First-principles data

rev-vdW-DF2 run on Ni(C7H18P2)2(cr) (SMILES code CP(C)CCCP(C)C for C7H18P2), molecular solid crystallizing in C2/c, primitive cell containing 2 formula units finished: average Ni–P bond length = 2.146 Å, shortest nonbonded H...H distance between molecules = 2.09 Å, shortest intermolecular carbon–hydrogen contact distance = 2.93 Å, shortest nonbonded C...C distance between molecules = 3.76 Å